{"formula": "In5GaPAs5", "sg": "P3m1", "xc": "MACE-MPA-0 (machine-learned potential)", "lowest q = 0 optical phonon frequency ν_opt (minus sign if imaginary) [cm-1]": 27.82}
{"formula": "Zn4S2SeTe", "sg": "P3m1", "xc": "SevenNet-0+D3(BJ) (machine-learned potential)", "lowest q = 0 optical phonon frequency ν_opt (minus sign if imaginary) [cm-1]": 34.01}
{"formula": "CaTiO3", "sg": "Pm-3m", "case": "on the lattice of SrTiO3", "xc": "DFT (PBEsol)", "lowest q = 0 optical phonon frequency ν_opt (minus sign if imaginary) [cm-1]": -165.8, "average high-frequency dielectric constant": 6.360, "lab value": "unstrained CaTiO3 (Pnma): electronic permittivity 6 (from n squared)"}
{"formula": "rhombohedral AlIn4P3Sb2", "sg": "No. 160", "xc": "PET-MAD-S 1.6 (machine-learned potential)", "lowest q = 0 optical phonon frequency ν_opt (minus sign if imaginary) [cm-1]": 29.94}
{"formula": "orthorhombic BaSe3Ti", "sg": "No. 38", "xc": "MACE-MPA-0 (machine-learned potential)", "lowest q = 0 optical phonon frequency ν_opt (minus sign if imaginary) [cm-1]": 33.67}
{"formula": "tetragonal K2NbO6V", "sg": "No. 123", "xc": "SevenNet-0 (machine-learned potential)", "lowest q = 0 optical phonon frequency ν_opt (minus sign if imaginary) [cm-1]": -495.4}
{"formula": "tetragonal GaIn2Sb3", "sg": "No. 119", "xc": "PET-OMat-S+D3(BJ) (machine-learned potential)", "lowest q = 0 optical phonon frequency ν_opt (minus sign if imaginary) [cm-1]": 35.27}
{"formula": "GaInO3", "sg": "P63/mmc", "xc": "MACE-MPA-0 (machine-learned potential)", "lowest q = 0 optical phonon frequency ν_opt (minus sign if imaginary) [cm-1]": 81.27}